First-principles data

crystal	space group	theory	bulk resistivity × MFP, c direction [10⁻¹⁶ Ω m²]
Al₃Cu₂Pd	No. 123	r2SCAN	16.11
Co₂LaBGe	No. 107	r2SCAN	10.06